Calculated properties

crystal; space group; system; theory; remark; result
polar o-HfO2 co-doped with cation-site Gd (6.25%) and anion-site F (3.12%); -; stress-free, one quasi-random Hf30Gd2O62F2 cell, single domain, axis 1 the long one and 3 along the polarization as counted from fluorite; DFT (r2SCAN); not checked against measurements; "piezoelectric tensor component e33 -1.25 C/m2; piezoelectric tensor component e31 -1.80 C/m2; piezoelectric tensor component e32 -1.38 C/m2; piezoelectric tensor component e15 -0.29 C/m2; piezoelectric tensor component e24 0.64 C/m2"
Si3Ge (P-4m2) with In on 4.17% of the Si sites (1.5×10²¹ cm⁻³); -; ordered alloy, periodic array of neutral dopants, site beside 2 Si and 2 Ge, at the undoped r2SCAN lattice, site symmetry mm2, no spin-orbit coupling; LAK on r2SCAN geometries; "not checked against measurements; another form is close in energy, and other methods may prefer it"; depth of the Fermi level below the VBM (pristine host, same hole density, compensating jellium) 0.420 eV
hexagonal indium(III) phosphide; P63mc, No. 186; cubic stacking inclusion, four layers thick, on (0001), both faces together; DFT (r2SCAN); not checked against measurements; "fault energy per unit area -42.2 mJ/m²; unrelaxed fault energy -41.4 mJ/m²"
a-HfO2/a-In3GaZn2O8 stack; -; mean line of the regular Zn atoms inside the amorphous In3GaZn2O8 in a stack; PBEsol ΔSCF on HSE06 geometries; one small model of the interface; energy of the Zn 2p3/2 core level below the valence band maximum (VBM) of amorphous In3GaZn2O8, calibrated to a single measured line 1019.96 eV